When a substitutional Pd impurity at the Pt site in Nb2Mn3Pt [R-3m, no. 166] (on 1 of 4 sublattice sites) is calculated with r2SCAN meta-GGA, the near-Fermi-level density of states (DOS, window half-width ≈ 0.4 eV) is 0.934 states/eV per atom. We ran r2SCAN meta-GGA on a substitutional Fe impurity at the Co site in SrCo2Ga3 [Cmcm, no. 63] (on 1 of 8 sublattice sites) (remark: doubtful: the cells may be in different spin or electronic states, so their differences needn't come from the stated change) and found that its near-Fermi-level density of states (DOS, window half-width ≈ 0.4 eV) is 0.481 states/eV per atom and its total spin magnetic moment of the cell is 12.05 μ_B. When a substitutional Bi impurity at the Sb site in Hf6InSb [Pm-3, no. 200] (on 1 of 4 sublattice sites) is calculated with vdW-DF2, the near-Fermi-level density of states (DOS, window half-width ≈ 0.4 eV) is 1.174 states/eV per atom. When a neutral missing Pd atom (site 1 of 3) in Sr2Pd4GeAs3 [P-4m2, no. 115] (30-site supercell) is calculated with r2SCAN+SOC, the near-Fermi-level density of states (DOS, window half-width ≈ 0.4 eV) is 0.504 states/eV per atom.